r2SCAN+U gives CoVO₄ in Imma an energy of formation of -1.77 eV/atom.